DFT results

CO2Ti6 in Pnnm by DFT (PBEsol) -> bulk modulus B_0 187 GPa
S3Sc2Se3Zr2 in Pm by SevenNet-0 (machine-learned potential) -> bulk modulus B_0 32 GPa
Co2MgV in P4/mmm by DFT (PBEsol) -> bulk modulus B_0 141 GPa
HfSiTa in I4/mmm by MACE-MPA-0 (machine-learned potential) -> bulk modulus B_0 177 GPa
LaPtSi2 in Cmcm by HSE06 hybrid DFT -> bulk modulus B_0 128 GPa
PPt6Y2 in C2/m by HSEsol -> bulk modulus B_0 195 GPa
CaF6Tc in Fm-3m by SevenNet-l3i5 (machine-learned potential) -> bulk modulus B_0 63 GPa
CaNb2Pt2 in Fmmm by r2SCAN meta-GGA -> bulk modulus B_0 131 GPa
Cr8Rh in I4/mmm by DFT (PBEsol) -> bulk modulus B_0 276 GPa
S2SeTe3Zn6 in P1 by PET-MAD-S 1.6 (machine-learned potential) -> bulk modulus B_0 56 GPa
CsHgLiSe2 in I-4m2 by r2SCAN meta-GGA -> bulk modulus B_0 24 GPa
InSbTe2 in R-3m by DFT (PBEsol) -> bulk modulus B_0 40 GPa
Mg3YZn3 in P63/m by DFT (PBEsol) -> bulk modulus B_0 53 GPa
Ta3W5 in Im-3m by EAM (force field) -> bulk modulus B_0 260 GPa
Pd7Pt2 in P-62m by PET-OMAD-S (machine-learned potential) -> bulk modulus B_0 210 GPa
HfTi3Rh4Si4 in Pm by PET-OMat-S (machine-learned potential) -> bulk modulus B_0 181 GPa
ZrMoO4 in I41/amd by MACE-MPA-0 (machine-learned potential) -> bulk modulus B_0 256 GPa
LaSSeTl in R3m by SevenNet-0 (machine-learned potential) -> bulk modulus B_0 35 GPa
Co3Ni2Rh in P3m1 by r2SCAN meta-GGA -> bulk modulus B_0 227 GPa
Co3Cu in Pmmn by EAM (force field) -> bulk modulus B_0 172 GPa
Ag2F5Zn in Cmcm by SevenNet-l3i5 (machine-learned potential) -> bulk modulus B_0 40 GPa
AgCo2Cu3 in P3m1 by EAM (force field) -> bulk modulus B_0 125 GPa
IrLiSbSc in F-43m by DFT (PBEsol) -> bulk modulus B_0 132 GPa
BLaPt3 in P4mm by HSE06 hybrid DFT -> bulk modulus B_0 177 GPa